Computed values

[harmonic transition-state theory on rev-vdW-DF2] reaction MoCp(CO)2* → Mo(CO)2* + (Cp)* on Mo(321) (remark: this method missed its lab check on barriers; the saddle has no imaginary mode on a rigid slab; the barrier may be too low, as DFT didn't follow the whole path; the saddle is mainly another motion than the bond's breaking): lg(k_fwd/s⁻¹) at 200 °C = 10.5, lg(k_fwd/s⁻¹) at 300 °C = 11.0, lg(k_fwd/s⁻¹) at 400 °C = 11.3, 300 °C reverse rate constant per site at unit coverages, log10(k/s⁻¹) = 6.0
[harmonic transition-state theory on RPBE//rev-vdW-DF2] the reaction CH3OH* → CH3* + OH* on Al-terminated RuAl(100) (remark: a structure isn't fully relaxed): lg(k_fwd/s⁻¹) at 200 °C = 6.7, lg(k_fwd/s⁻¹) at 300 °C = 8.1, lg(k_fwd/s⁻¹) at 400 °C = 9.1, 300 °C reverse rate constant per site at unit coverages, log10(k/s⁻¹) = -8.1, log10 of the reaction probability per gas-surface collision at 300 °C = -5.9
[harmonic transition-state theory on rev-vdW-DF2] CH2C(C)CH2* → CH2C(C)CH* + H* on Ru(10-11) (remark: this method missed its lab check on barriers): lg(k_fwd/s⁻¹) at 200 °C = 8.4, lg(k_fwd/s⁻¹) at 300 °C = 9.2, lg(k_fwd/s⁻¹) at 400 °C = 9.7, 300 °C reverse rate constant per site at unit coverages, log10(k/s⁻¹) = 6.9
[harmonic transition-state theory on optB88-vdW//rev-vdW-DF2] the reaction CH3CO* → CH2CO* + H* on Ir(211) (remark: the same calculation in rev-vdW-DF2 missed its lab check on barriers): lg(k_fwd/s⁻¹) at 200 °C = 2.3, lg(k_fwd/s⁻¹) at 300 °C = 4.1, lg(k_fwd/s⁻¹) at 400 °C = 5.4, 300 °C reverse rate constant per site at unit coverages, log10(k/s⁻¹) = 3.7
[harmonic transition-state theory on optB88-vdW//rev-vdW-DF2] C2H2(ads) → 2 CH(ads) on Rh(111) with 11.9 preadsorbed O atoms per nm², slab area 1.01 × 10⁻¹⁴ cm² per cell (remark: the same calculation in rev-vdW-DF2 missed its lab check on clean surfaces' barriers; the layer rearranges into a higher form than its reference, and a lower one may exist): lg(k_fwd/s⁻¹) at 200 °C = -3.3, lg(k_fwd/s⁻¹) at 300 °C = -0.5, lg(k_fwd/s⁻¹) at 400 °C = 1.6, 300 °C reverse rate constant per site at unit coverages, log10(k/s⁻¹) = 0.1
[harmonic transition-state theory on RPBE//rev-vdW-DF2] B–O bond cleavage in adsorbed BO, leaving B* and O*, on tetragonal MoSi2(112) with Si termination (remark: a lower path, on which other bonds change too, may exist): lg(k_fwd/s⁻¹) at 200 °C = -5.6, lg(k_fwd/s⁻¹) at 300 °C = -2.3, lg(k_fwd/s⁻¹) at 400 °C = 0.0
[harmonic transition-state theory on r²SCAN+rVV10//rev-vdW-DF2] HCOO* → HCO* + O* on Cu(111) (remark: the same calculation in rev-vdW-DF2 missed its lab check on barriers): lg(k_fwd/s⁻¹) at 200 °C = -7.4, lg(k_fwd/s⁻¹) at 300 °C = -4.0, lg(k_fwd/s⁻¹) at 400 °C = -1.5, 300 °C reverse rate constant per site at unit coverages, log10(k/s⁻¹) = 10.2
[harmonic transition-state theory on RPBE//rev-vdW-DF2] the reaction NH3* + Br* → NH2* + HBr* on Al-terminated Al3Ti(110) (remark: a lower path, on which other bonds change too, may exist; a lower minimum lies just before the saddle): log10 of the forward rate coefficient in s⁻¹ per surface site at 200 °C, for unit coverages of the reactants = -2.4, log10 of the forward rate coefficient in s⁻¹ per surface site at 300 °C, for unit coverages of the reactants = 0.1, log10 of the forward rate coefficient in s⁻¹ per surface site at 400 °C, for unit coverages of the reactants = 1.8